With rigid-ion Morse (force field), we obtain for t-zirconia (remark: doubtful: the result may have an error that comes from the set-up or the analysis) a min. optical phonon freq. at Γ (imag. as negative) of 211.1 cm⁻¹.
With SevenNet-l3i5 (machine-learned potential), we obtain for orthorhombic IrCoTa (Imma, no. 74) a min. optical phonon freq. at Γ (imag. as negative) of -48.96 cm⁻¹.
With SevenNet-0 (machine-learned potential), we obtain for tetragonal Al3AuLa (I4mm, no. 107) a min. optical phonon freq. at Γ (imag. as negative) of 61.80 cm⁻¹.
Calculations on tetragonal SnCuAg (I4/mmm, no. 139) with PET-OMAD-S (machine-learned potential) yield a min. optical phonon freq. at Γ (imag. as negative) of 59.71 cm⁻¹.
Calculations on trigonal SnGeSi4 (P3m1, no. 156) with GFN1-xTB (tight binding) yield a min. optical phonon freq. at Γ (imag. as negative) of 42.37 cm⁻¹.
Calculations on a sheet of InOCl (+1.2% biaxial strain in its plane) with SevenNet-l3i5 (machine-learned potential) yield a min. optical phonon freq. at Γ (imag. as negative) of 70.21 cm⁻¹.
Calculations on cubic Al3GaN4 (P-43m, no. 215) (under biaxial strain of -3% in the (001) plane, other dimensions fixed) with DFT (PBEsol) yield a min. optical phonon freq. at Γ (imag. as negative) of 242.2 cm⁻¹ and an ε_∞ (isotropic average) of 4.772.
Calculations on orthorhombic SnSiO4 (Cmmm, no. 65) (under biaxial strain of -4.5% in the (100) plane, other dimensions fixed) with DFT (PBE) yield a min. optical phonon freq. at Γ (imag. as negative) of 129.6 cm⁻¹.